formula	symmetry	system	theory	density of electronic states g(E) within roughly 0.2 eV on either side of the Fermi level [states/eV per atom]	mean carrier speed at the Fermi energy [10⁵ m/s]
tetragonal Ti<sub>2</sub>Fe	I4/mmm	+1.5% biaxial strain in (110), no Poisson relaxation	SCAN+rVV10	1.134	2.508